Hf1 O6 Zn2 Zr1 [R3] | PBE (remark: doubtful: it includes the strain energy of another functional's geometry) | mixing energy relative to ZnZrO3 and ZnHfO3 in the R3c structure: 0.282 meV/atom
Al1 Bi1 Ga1 O6 Y1 [R3] | MACE-MPA-0 (machine-learned potential) | Hill-averaged shear modulus G_H: 70.78 GPa | Young's modulus E in the Hill approximation: 180.6 GPa | single-crystal elastic constant C11: 288.1 GPa | single-crystal elastic constant C12: 134.4 GPa | single-crystal elastic constant C13: 64.75 GPa | single-crystal elastic constant C33: 172.4 GPa